Calculations on trigonal titanium thallium lead nitride (Ti6TlPbN) (P3m1) with DFT (LDA) yield a theoretical density of 8.44 g cm⁻³ and a N(E_F) of 1.23 per eV per atom.